| Compound | Functional | Remark | E − E_lonsdaleite [meV per atom] |
|---|---|---|---|
| open-framework silicon (Si24) | revPBE | doubtful: it includes the strain energy of another functional's geometry | 72.91 |